Computed values

monoclinic SrMoON2 (P2_1/c) by DFT (r2SCAN) → dNN(Mo–N) 1.77 Å, dNN(Mo–O) 1.93 Å, dNN(Sr–O) 2.48 Å
tetragonal Ca2RuGaN (P4/mmm) by DFT (r2SCAN) → dNN(Ru–N) 1.90 Å, dNN(Ca–N) 2.48 Å, dNN(Ca–Ga) 3.12 Å
C4H4N8 (P21/c) by r2SCAN+rVV10 → dNN(C–H) 1.08 Å, NN N–N separation 1.25 Å, dNN(C–N) 1.30 Å
monoclinic Ba2Ir2ZnSn3 (Cm) by DFT (r2SCAN) → dNN(Ir–Zn) 2.62 Å, dNN(Ir–Sn) 2.69 Å, dNN(Ba–Ir) 3.22 Å
C6H4CoN4O2 (P212121) by r2SCAN+rVV10 → dNN(C–H) 1.08 Å, NN N–N separation 1.14 Å, dNN(C–O) 1.25 Å, dNN(C–N) 1.34 Å, NN C–C separation 1.38 Å, dNN(Co–O) 1.99 Å
orthorhombic MoPt2Cu (Pmmm) by DFT (r2SCAN) → NN Pt–Pt separation 2.69 Å, dNN(Mo–Cu) 2.71 Å
monoclinic V3FePt6 (P2_1/m) by DFT (r2SCAN) → dNN(Fe–Pt) 2.64 Å, dNN(V–Pt) 2.65 Å, NN Pt–Pt separation 2.70 Å
Fe2B2O5 (P1) by r2SCAN+U → dNN(B–O) 1.35 Å, dNN(Fe–O) 1.95 Å
Ag3HfF9 (Cc) by DFT (r2SCAN) → dNN(Hf–F) 1.98 Å, dNN(Ag–F) 2.06 Å
rhombohedral Rb6SnF12 (R-3) by DFT (r2SCAN) → dNN(Sn–F) 1.98 Å, NN F–F separation 2.37 Å, dNN(Rb–F) 2.72 Å
tetragonal Zn2InBi2 (I4/mmm) by r2SCAN+rVV10 → dNN(Zn–Bi) 2.82 Å, dNN(In–Bi) 3.48 Å
LaFeGe3 (Cmmm) by DFT (r2SCAN) → dNN(Fe–Ge) 2.37 Å, dNN(La–Ge) 3.21 Å
monoclinic Fe2InBr8 (Cm) by r2SCAN+U+rVV10 → dNN(Fe–Br) 2.29 Å, dNN(In–Br) 2.62 Å
trigonal RbAgCrO4 (P31c) by DFT (r2SCAN) → dNN(Cr–O) 1.64 Å, dNN(Ag–O) 2.24 Å, dNN(Rb–O) 2.95 Å
rhombohedral magnesium orthoborate (R-3c) by DFT (r2SCAN) → dNN(B–O) 1.37 Å, dNN(Mg–O) 2.07 Å
tetragonal AcZnPa2N5 (I4/mcm) by DFT (r2SCAN) → dNN(Zn–N) 2.01 Å, dNN(Pa–N) 2.17 Å, dNN(Ac–N) 2.87 Å